First-principles data

r2SCAN meta-GGA gives MgAu3 in I4/mmm an intrinsic resistivity at 300 K of 6 micro-ohm cm.